Calculated properties

Zn5SeS4 [I-4, No. 82] was studied in G0W0 from r²SCAN (with r²SCAN's spin-orbit coupling added), where its theoretical smallest direct gap from G0W0 with spin-orbit coupling equals 3.39 eV and its theoretical difference between the direct and fundamental band gaps (G0W0+SOC) equals 0.00 eV. Cu16CoMo7O32 [P1, No. 1] was studied in DFT-r2SCAN, where its formation enthalpy equals -1.29 eV atom⁻¹.